Simulation summary

When gaseous MoCp(CO)(NO) (name: carbonyl(cyclopentadienyl)(nitrosyl)molybdenum) is calculated with ωB97M-V//ωB97X-D3(BJ) (remark: not checked against measurements; the double hybrid and the other functionals disagree), the vertical ionization potential is 7.19 eV and the adiabatic ionization energy is 6.91 eV.
We ran r²SCAN-D4//ωB97X-D3(BJ) on gaseous InMe(AsH3) (name: (arsine)(methyl)indium) (remark: not checked against measurements) and found that its vertical ionization potential is 7.04 eV, its adiabatic ionization energy is 6.74 eV and its vertical electron affinity (VEA) is 0.23 eV.
When gaseous Hf(OtBu)2 (name: bis(tert-butoxo)hafnium) is calculated with ωB97M-V//ωB97X-D3(BJ) (remark: not checked against measurements), the vertical ionization potential is 6.43 eV, the adiabatic ionization energy is 6.04 eV, the adiabatic electron affinity (AEA) is 0.15 eV and the negative-ion vertical detachment energy is 0.36 eV.
We ran B2GP-PLYP-D3(BJ)//ωB97X-D3(BJ) on gaseous CF3CF2CHF2 (name: 1,1,1,2,2,3,3-heptafluoropropane) and found that its vertical ionization potential is 13.02 eV and its adiabatic ionization energy is 11.83 eV.
When gaseous Ru(allyl)2 (name: bis(allyl)ruthenium) is calculated with r²SCAN-D4//ωB97X-D3(BJ) (remark: not checked against measurements; a ground state's spin is unsure), the vertical ionization potential is 6.95 eV, the adiabatic ionization energy is 6.52 eV and the adiabatic electron affinity (AEA) is 1.15 eV.
When gaseous HNsBu2 (name: di-sec-butylamine) is calculated with PBE0-D3(BJ)//ωB97X-D3(BJ), the vertical ionization potential is 8.07 eV and the adiabatic ionization energy is 7.41 eV.
We ran r²SCAN-D4//ωB97X-D3(BJ) on gaseous W(OMe)3 (name: trimethoxotungsten) (remark: not checked against measurements) and found that its vertical ionization potential is 6.02 eV, its adiabatic ionization energy is 5.38 eV, its adiabatic electron affinity (AEA) is 0.28 eV and its negative-ion vertical detachment energy is 0.52 eV.
When gaseous Mo(O2CH)3 (name: tris(formato)molybdenum) is calculated with r²SCAN-D4//ωB97X-D3(BJ) (remark: not checked against measurements), the vertical ionization potential is 8.57 eV, the adiabatic ionization energy is 7.89 eV, the vertical electron affinity (VEA) is 0.35 eV, the adiabatic electron affinity (AEA) is 1.12 eV and the negative-ion vertical detachment energy is 3.26 eV.
We ran B2GP-PLYP-D3(BJ)//ωB97X-D3(BJ) on gaseous NClBr (name: bromochloronitrogen) (remark: not checked against measurements) and found that its vertical ionization potential is 9.86 eV, its adiabatic ionization energy is 9.73 eV, its vertical electron affinity (VEA) is 1.70 eV, its adiabatic electron affinity for forming the anion as weakly bound fragments is 2.29 eV and its negative-ion vertical detachment energy (ion made up of loosely held fragments) is 3.67 eV.
We ran ωB97M-V//ωB97X-D3(BJ) on gaseous SnEt (name: ethyltin) (remark: not checked against measurements) and found that its vertical ionization potential is 6.69 eV, its adiabatic ionization energy is 6.66 eV, its vertical electron affinity (VEA) is 0.83 eV, its adiabatic electron affinity (AEA) is 0.87 eV and its negative-ion vertical detachment energy is 0.89 eV.
When gaseous PF4 (name: phosphorus tetrafluoride) is calculated with B2GP-PLYP-D3(BJ)//ωB97X-D3(BJ) (remark: not checked against measurements), the vertical ionization potential is 10.72 eV, the adiabatic ionization energy is 7.54 eV, the vertical electron affinity (VEA) is 1.55 eV, the adiabatic electron affinity (AEA) is 2.98 eV and the negative-ion vertical detachment energy is 4.32 eV.
When gaseous NbO(OH)3 (name: trihydroxooxoniobium) is calculated with CCSD(T)//ωB97X-D3(BJ) (remark: not checked against measurements), the vertical ionization potential is 11.78 eV, the adiabatic ionization energy is 10.58 eV, the adiabatic electron affinity (AEA) is 0.18 eV and the negative-ion vertical detachment energy is 1.28 eV.